Calculated properties

According to r²SCAN, the (100) surface of NaAg2Cl3 (space group I4/mmm) (7.8 Å film) has a specific surface energy of 0.37 J/m^2.